Calculations on the reaction O-[C4H12NSi]* + Ta(NMe2)5 → O-Ta(NMe2)4* + [C4H12NSi]NMe2 (Ta(NMe2)5 = pentakis(dimethylamido)tantalum) at a full inhibitor layer of bis(dimethylamino)dimethylsilane (bound by SiMe2(NMe2)2 + H* → SiC4H12N* + C2H7N; 2.1 per nm²) on amorphous SiO2 surface with an OH density of 4.1 nm⁻² (1.45 nm² of surface per supercell) with rev-vdW-DF2//r²SCAN+rVV10 (remark: not checked against measurements; a higher saddle may lie on the way; an unconfirmed saddle; one patch of a glass that a learned potential made; the slab has a lower form) yield a transition-state energy (relative to the separated reactants) of 2.62 eV and an activation barrier (from the adsorbed state) of 3.38 eV. Calculations on the reaction [C6H6N]* + Ru(cymene)(chd) → [C6H6N]Ru(cymene)* + chd (Ru(cymene)(chd) = (1,3-cyclohexadiene)(p-cymene)ruthenium) at a full inhibitor layer of aniline (bound by aniline → C6H6N* + ½ H2; 1.9 per nm²) on Ru (0001), bare (1.57 nm² of surface per supercell) with r²SCAN+rVV10 (remark: not checked against measurements; from a constrained structure, not a true saddle) yield a transition-state energy (relative to the separated reactants) of 1.17 eV and an activation barrier (from the adsorbed state) of 2.37 eV. With optB88-vdW//r²SCAN+rVV10, we obtain for the reaction HfCp(NMe2)3 → C11H22HfN3* + H* (by C-H scission; HfCp(NMe2)3 = (cyclopentadienyl)tris(dimethylamido)hafnium) at a full inhibitor layer of 1,3-dimethylimidazol-2-ylidene (bound by IMe → C5H7N2* + ½ H2; 3.4 per nm²) on W (110), bare (1.48 nm² of surface per supercell) (remark: not checked against measurements; an unconfirmed saddle) a transition-state energy (relative to the separated reactants) of 0.96 eV, an activation barrier (from the adsorbed state) of 1.96 eV and a shift of the transition-state energy by the inhibitor (inhibited less uninhibited surface, each at its best site) of 3.48 eV. Calculations on the reaction [C8H17O3P]H* + RuO4 → [C8H17O3P]ORuO2(OH)* at a full inhibitor layer of octylphosphonic acid (bound by OctPO3H2 + NH2* → PC8H18O3* + NH3; 4.3 per nm²), less one molecule per cell, on amorphous Si3N4 with 4.3 NH2 and 4.3 NH per nm² (1.16 nm² cell) with optB88-vdW//r²SCAN+rVV10 (remark: not checked against measurements; an unconfirmed saddle; its edge-sharing tetrahedra may be unusually reactive; one patch of a glass that a learned potential made; the reference layer relaxed to a lower form; the slab has a lower form) yield a transition-state energy (relative to the separated reactants) of 0.59 eV and an activation barrier (from the adsorbed state) of 1.05 eV.